Calculated properties

We ran PET-OMat-S (machine-learned potential) on Ca4ZnAg in I422 and found that its frequency of the highest optical mode at Γ in the computed cell is 166.6 cm⁻¹.
We ran HSE on TiSnS4 in P222_1 and found that its calculated bandgap energy is 2.58 eV.
When NbNiAl in F-43m is calculated with HSE, the calculated bandgap energy is 0.00 eV.
When In4PAsSb2 in I-4 is calculated with PET-MAD-S 1.6 (machine-learned potential) (remark: without LO-TO splitting), the highest phonon wavenumber at q = 0 (without LO–TO splitting) is 294 cm⁻¹.